Calculated properties

Formula	Case	Functional	Result
the gas-phase protolysis Ta(N(CH3)2)5 + CH3CH(CH3)OH → Ta(CH3CH(CH3)O)(N(CH3)2)4 + HN(CH3)2	-	ωB97X-D3(BJ)	length of the new tantalum–oxygen bond in the first reaction product 1.95 angstrom; Mayer bond order of the new Ta-O bond in the first product 0.98; Hirshfeld charge q(Ta) in the first product 0.75 e; r(H–N) for the bond formed in the second product 1.01 angstrom; Mayer bond index for the H-N bond formed in the second product 0.98
second transition state (TS2) in the mechanism by which H3PO4 cleaves the Ta–O bond of TaO(OH)2-OTaO(OH)2 (a cluster representing Ta2O5) in water	no further explicit waters, etchant at 1 mol/L, a path on which the metal first binds the new group; at this point: Ta-O forms	B3LYP-D4/C-PCM	Ta(central)–O(leaving) bond length 1.959 angstrom; magnitude of the imaginary wavenumber 89 cm⁻¹; bond-forming Ta–O distance 2.994 angstrom; ∠(incoming group···central atom–leaving group) 83 °